At the TASK level, H interstitial (H_i) near the interface, m-HfO2(001) on a-SiO2 (0.6 Å into the monoclinic HfO2 from interface 2, bonded to 1 O at charge +2, bonded to 1 Hf + 1 Si at charge -1) (remark: one site in one model; a metastable level in HSE06; a lower state of another sort isn't counted; the H stays a proton, with its electrons on the stack's own atoms; its depth differs with its charge; the same calculation in HSE06 missed its lab check) shows an ε(+1/0) − E_VBM (monoclinic HfO2) of 4.55 eV and an ε(0/-1) − E_VBM (monoclinic HfO2) of 2.49 eV.